First-principles data

Formula & Space group & Case & Functional & Remark & Theoretical band gap Eg [eV] & expt. \\
\hline
rhombohedral Cs4BeSb2 & R-3m & - & DFT-r2SCAN & - & 1.42 & - \\
monoclinic Rb2NaInI4 & P2/m & -1.5% isotropic strain within the (100) plane & DFT-HSE06 & - & 3.46 & - \\
tetragonal La5NaS8 & I-4 & - & B1WC & - & 2.90 & - \\
hexagonal ScCdGa & P-6m2 & lattice parameters set to ScAgGa values & DFT-r2SCAN & - & 0.00 & - \\
tetragonal Ba2MgF6 & I4/mmm & - & HLE17 & - & 8.39 & - \\
orthorhombic Al2GeO5 & Cmcm & - & B3LYP & - & 6.31 & - \\
tetragonal MoTi3C4 & I4/mmm & - & mBEEF & - & 0.00 & - \\
rhombohedral Ba3Be3As2PH3 & R3 & - & GW (G0W0 from HSE06) & - & 2.44 & - \\
rhombohedral Li2AgBiF6 & R3 & - & DD-RSH-CAM+SOC & - & 7.52 & - \\
SiGe & P-3m1 & -1.5% biaxial strain in the (0001) plane & TPSS & doubtful: the gap is so narrow that the bands may be crossed or inverted & 0.08 & Si0.5Ge0.5 (alloy, amorphous): optical gap = 1.45 eV (film, hydrogenated a-Si,Ge:H, about 50 at.% Ge, glow discharge, Tauc plot) \\
TlInZnSiTe4 & I222 & - & DFT (LDA) & doubtful: the gap is so narrow that the bands may be crossed or inverted & 0.02 & - \\
beta-Ge3N4 & P63/m & -3% biaxial strain in the (10-10) plane & DFT-PBEsol & - & 2.27 & - \\
rhombohedral Lu2InBiO6 & R3 & - & DFT-HSE06 & - & 3.65 & - \\
tetragonal La2VAsO8 & I-4m2 & - & HSE03 & - & 4.78 & - \\
cubic ZrOsIrAl & F-43m & lattice parameters set to TiOsIrAl values & sX-LDA & - & 0.42 & - \\
trigonal TaSi4C5 & P3m1 & - & DFT-HSE06 & - & 0.00 & - \\
orthorhombic GeTiO4 & Pmmm & - & DFT-HSE06 & - & 3.11 & - \\
orthorhombic CsKPdCl4 & Pmmm & - & DFT-HSE06 & - & 3.31 & - \\
orthorhombic CuRh2Al4 & Cmmm & - & DFT-HSE06 & - & 0.00 & - \\
orthorhombic HgGePAs & I212121 & - & DFT-HSE06 & - & 0.21 & - \\
hexagonal ordered Y2In0.5Al0.5 & P-6m2 & - & HSE12 & - & 0.00 & - \\
tetragonal Cd2CuInS4 & I-42m & lattice parameters set to Mg2CuInS4 values & DD-r²SCANH & - & 1.73 & - \\
monoclinic Ca6Se3TeS2 & C2/m & - & DFT-HSE06 & - & 2.85 & - \\
tetragonal Ba3GaO5 & I4/mcm & - & LAK & - & 0.00 & - \\
NaCuHgSnSe4 & I-4 & - & DFT-HSE06 & - & 0.97 & - \\
cubic ZnSn2 & Fm-3m & - & AM05 & - & 0.00 & - \\
cubic Mg2ScCu & F-43m & - & rev-vdW-DF2 & - & 0.00 & - \\
hexagonal beryllium & P63/mmc & [0001]–[11-20] shear strain: +3.6% & SCAN+rVV10 & - & 0.00 & unstrained Be (P63/mmc): band gap = 0 eV (a metal, no gap) \\
1T-VS2 & P-3m1 & - & r²SCAN-L & - & 0.00 & - \\
epsilon-Bi2O3 & Pccn & - & DFT-HSE06 & - & 3.27 & Bi2O3 (α, monoclinic, P21/c): band gap = 2.8 eV \\
monoclinic ordered InTe0.5Se0.5 & Cm & uniaxial strain ε = +1% along [010] & TASK & - & 1.19 & - \\
monoclinic NiAl2S4 & C2/m & lattice parameters set to NiGa2S4 values & DFT-HSE06 & - & 2.47 & - \\